Calculated properties

antipolar orthorhombic (Pbca) ZrO2 with Ca on 3.12% of the cation sites and compensating vacancies on 1.56% of the O sites, clamped to the polar phase's (001) plane at -3% biaxial strain, in its own lowest orientation, one quasi-random Zr31CaO63 cell by r2SCAN+rVV10 (remark: not checked against measurements) -> short lattice constant of the pseudocubic cell 4.913 Å, intermediate axis length of the pseudocubic unit cell 5.115 Å, largest pseudocubic lattice parameter 5.315 Å
polar orthorhombic (Pca21) HfO2 with Ce on 6.25% of the cation sites, clamped to the polar phase's (001) plane at +2% biaxial strain, in its own lowest orientation, one quasi-random Hf30Ce2O64 cell by LDA (remark: not checked against measurements) -> short lattice constant of the pseudocubic cell 4.939 Å, intermediate axis length of the pseudocubic unit cell 5.106 Å, largest pseudocubic lattice parameter 5.304 Å